Computed values

MgZr, thin film exposing the (001) face, ≈10-Å-thick layer, film plane {100} in the underlying cubic frame, outermost Mg exchanged for Zn / EV93 / density of states within about 0.2 eV of the Fermi energy: 1.137 states/eV per atom
Zr6RuIn (R-3), (10-10) surface, 11.7 Å film / GAM / density of states within about 0.2 eV of the Fermi energy: 1.264 states/eV per atom